Simulation summary

* Sn3GeSi6 in R3m, In substituting for Sn (site 2 of 3), 1 in 12: LDA (remark: doubtful) net spin magnetic moment per cell 0.473 μ_B, largest single-site spin moment (m_max) 0.059 μ_B